We ran r2SCAN on YPd2Zn2 (No. 11) and found that its interband ε2 (0.5 eV) is 83, its interband ε2 (0.75 eV) is 49, its interband ε2 (1 eV) is 29, its interband ε2 (1.25 eV) is 20, its interband ε2 (1.5 eV) is 17 and its interband ε2 (2 eV) is 10. When La5Ru3In2 (No. 199) is calculated with r2SCAN, the interband ε2 (0.5 eV) is 65, the interband ε2 (0.75 eV) is 37, the interband ε2 (1 eV) is 27, the interband ε2 (1.25 eV) is 27, the interband ε2 (1.5 eV) is 27 and the interband ε2 (2 eV) is 25. We ran r2SCAN on Nb2GaC (R-3m) and found that its interband ε2 (3 eV) is 19 and its interband ε2 (5 eV) is 13. We ran r2SCAN on Pd6Zn5In (No. 65) and found that its interband ε2 (0.5 eV) is 24, its interband ε2 (0.75 eV) is 21, its interband ε2 (1 eV) is 19, its interband ε2 (1.25 eV) is 13, its interband ε2 (1.5 eV) is 10 and its interband ε2 (2 eV) is 8.2. When Sr2PdZnAl6 (No. 148) is calculated with r2SCAN, the interband ε2 (3 eV) is 16 and the interband ε2 (5 eV) is 4.0. When SrZnSb2 (No. 129) is calculated with r²SCAN+rVV10, the interband ε2 (3 eV) is 22 and the interband ε2 (5 eV) is 8.6. We ran r2SCAN on Ca4RhAg (No. 123) and found that its interband ε2 (0.5 eV) is 15, its interband ε2 (0.75 eV) is 32, its interband ε2 (1 eV) is 34, its interband ε2 (1.25 eV) is 33, its interband ε2 (1.5 eV) is 29 and its interband ε2 (2 eV) is 11. When HfTiIr6 (No. 123) is calculated with r2SCAN, the interband ε2 (3 eV) is 25 and the interband ε2 (5 eV) is 12. When LaZrSn (No. 139) is calculated with r2SCAN, the interband ε2 (3 eV) is 12 and the interband ε2 (5 eV) is 8.2. When LaRu2Al10 (No. 63) is calculated with r2SCAN, the interband ε2 (3 eV) is 20 and the interband ε2 (5 eV) is 11. When CaLa3S4 (No. 221) is calculated with r²SCAN+rVV10, the interband ε2 (3 eV) is 1.5 and the interband ε2 (5 eV) is 3.6. We ran r2SCAN on YMnRuC2 (I-4m2) and found that its interband ε2 (0.5 eV) is 17, its interband ε2 (0.75 eV) is 18, its interband ε2 (1 eV) is 22, its interband ε2 (1.25 eV) is 30, its interband ε2 (1.5 eV) is 25 and its interband ε2 (2 eV) is 19. When Y6PdP2Se3 (No. 12) is calculated with r2SCAN, the interband ε2 (3 eV) is 5.9 and the interband ε2 (5 eV) is 7.6. When Sr2MgAu2 (No. 12) is calculated with r2SCAN, the interband ε2 (0.5 eV) is 80, the interband ε2 (0.75 eV) is 43, the interband ε2 (1 eV) is 34, the interband ε2 (1.25 eV) is 24, the interband ε2 (1.5 eV) is 18 and the interband ε2 (2 eV) is 9.6. We ran r2SCAN on ScFe4Zn (No. 216) and found that its interband ε2 (0.5 eV) is 69, its interband ε2 (0.75 eV) is 76, its interband ε2 (1 eV) is 50, its interband ε2 (1.25 eV) is 35, its interband ε2 (1.5 eV) is 32 and its interband ε2 (2 eV) is 17. When TaVMn2Fe2Ge2 (No. 115) is calculated with r2SCAN, the interband ε2 (0.5 eV) is 42, the interband ε2 (0.75 eV) is 34, the interband ε2 (1 eV) is 37, the interband ε2 (1.25 eV) is 35, the interband ε2 (1.5 eV) is 33 and the interband ε2 (2 eV) is 26. We ran r²SCAN+rVV10 on La3ZnN (No. 167) and found that its interband ε2 (3 eV) is 6.9 and its interband ε2 (5 eV) is 5.6. We ran r2SCAN on LaMg3Pd2 (P6/mmm) and found that its interband ε2 (3 eV) is 8.4 and its interband ε2 (5 eV) is 4.6. When HfNb2In (No. 44) is calculated with r2SCAN, the interband ε2 (3 eV) is 18 and the interband ε2 (5 eV) is 10. We ran r2SCAN on Ir2Pd3 (R-3m) and found that its interband ε2 (0.5 eV) is 166, its interband ε2 (0.75 eV) is 131, its interband ε2 (1 eV) is 97, its interband ε2 (1.25 eV) is 49, its interband ε2 (1.5 eV) is 34 and its interband ε2 (2 eV) is 24. When Y2Zn5Al3 (No. 115) is calculated with r2SCAN, the interband ε2 (3 eV) is 19 and the interband ε2 (5 eV) is 6.8. When Co2Al (No. 63) is calculated with r2SCAN, the interband ε2 (3 eV) is 12 and the interband ε2 (5 eV) is 6.5. We ran r2SCAN on PtIn3Ga3Ge2 (No. 189) and found that its interband ε2 (0.5 eV) is 148, its interband ε2 (0.75 eV) is 102, its interband ε2 (1 eV) is 86, its interband ε2 (1.25 eV) is 76, its interband ε2 (1.5 eV) is 50 and its interband ε2 (2 eV) is 34. When Ca2CuIn8 (No. 123) is calculated with r2SCAN, the interband ε2 (3 eV) is 6.9 and the interband ε2 (5 eV) is 4.3.